Al substituting for Fe in FeCo3PtNi3 (R-3m) (1 in 4) was studied in DFT-HSE06 (remark: doubtful: it includes the strain energy of another functional's geometry), where its substitution energy equals -0.5 eV.
Within r2SCAN+D3(BJ), a Zr_Hf center in PdHfSi (Pnma) (substituted fraction x = 1/16) is found to have a substitution energy of -0.2 eV.
Ni2Co2Pd2Si3 (Amm2) was studied in DFT-PBEsol, where its energy of formation equals -0.6 eV/atom.
Within DFT-r2SCAN, a neutral V_Cu center in Al4CuTi (I4/mmm) (24-site supercell, all Δμ = 0 relative to the elemental phases) is found to have a defect formation energy of 1.6 eV.
The (110) surface plane of ordered Hf0.5Zr0.5O2 (I4_1/amd) (5.3 Å thick film) was studied in DFT-PBEsol, where its ionization energy equals 4.2 eV.
Pd2IrLa3Mg3 (P-62m) was studied in DFT-PBEsol, where its lattice constant a equals 7.483 Å, its lattice constant c equals 4.230 Å, its density equals 7.243 g/cm³, its mean distance to the nearest neighbour equals 2.886 Å and its shortest distance between two atoms equals 2.752 Å.
Within HISS, the (100) surface plane of CdSbP (C2) (6.6 Å thick film) (remark: doubtful: it includes the strain energy of another functional's geometry) is found to have a surface energy of 0.7 J/m2.
Within DFT-PBEsol, a (100)-oriented slab of Fe4NbB2 (≈8-Å-thick layer with the outermost Fe substituted by Os, indices in the ordered crystal's lattice basis) is found to have a work function of 5.2 eV.
Within SOGGA, a neutral O vacancy in NiTl2OsO6 (Fm-3m) (40-atom cell, from the pure elements) (remark: not the ground state; doubtful: it includes the strain energy of another functional's geometry) is found to have a defect formation energy of 1.7 eV.
A Zr_Cr center in C15 Cr2Nb (substituted fraction x = 1/16) was studied in PET-OMat-S (machine-learned potential), where its substitution energy equals 1.3 eV.
Within DFT-r2SCAN, a (11-20)-oriented slab of Ga2AuBa (≈9-Å-thick layer with the outermost Ga substituted by Cd, indices in the ordered crystal's lattice basis) is found to have a density of states within about 0.2 eV of the Fermi level of 0.609 states/eV per atom.
Sr2RaS3 (P-3m1) was studied in DFT-r2SCAN, where its lattice constant a equals 4.397 Å and its lattice constant c equals 10.86 Å.
Within BLYP, the (100) surface plane of HgZrS2 (C2/c) (15.5 Å thick film) is found to have a work function of 4.7 eV.
Within MS-B86bl, A15 Nb3Sn (Pm-3n) is found to have a density of states within about 0.4 eV of the Fermi level of 1.113 states/eV per atom.
Within DFT-PBEsol, SnBa2Te3 (P-3m1) is found to have a theoretical widest gap near the Fermi level of 1.339 eV and a theoretical gap between filled and empty levels of 1.339 eV.
Within MACE-MPA-0 (machine-learned potential), Nb3Sr4LiO12 (Im-3m) is found to have a Poisson's ratio (Hill average) of 0.254, a longitudinal speed of sound in a polycrystal of 6.425 km/s, a transverse speed of sound in a polycrystal of 3.689 km/s and an elastic Debye temperature of 511.9 K.
Within r2SCAN+rVV10, a neutral V_Na center (9-fold site) in CdNa4As2 (R-3m) (28 atoms/cell) (remark: doubtful) is found to have a net spin moment of the cell of 0.331 μB and a largest spin moment on one atom of 0.040 μB.
Al2GaP2As (I-4m2) was studied in r2SCAN+rVV10, where its energy of formation equals -0.6 eV/atom.
HfZnO3 (R3c) was studied in HSE06+BSE, where its refractive index at 589 nm with excitons equals 2.151.
Within DFT-PBEsol, a neutral V_Te center (next to 2 Cd and 2 Hg) in ordered Cd0.625Hg0.375Se0.75Te0.25 (P1) (32-site supercell, all Δμ = 0 relative to the elemental phases) is found to have a defect formation energy of 1.7 eV.
Within MACE-MPA-0 (machine-learned potential), Hf substituting for W (site 1 of 2) in TiTaW2Co12 (Amm2) (1 in 4) is found to have a substitution energy of -0.8 eV.
The (010) surface plane of ordered K0.5Na0.5C (Pnma) (10.9 Å thick film) was studied in DFT-r2SCAN, where its theoretical smallest direct gap equals 4.098 eV.
GaNiF6 (R-3) was studied in BEEF-vdW, where its density of states within about 0.2 eV of the Fermi level equals 0.519 states/eV per atom, its spin polarisation near the Fermi level equals 99.79 % and its largest spin moment on one atom equals 0.849 μB.
The (010) surface plane of Al2GaP3 (Cmc2_1) (10.0 Å thick film) was studied in HISS+SOC, where its electron affinity equals 3.4 eV.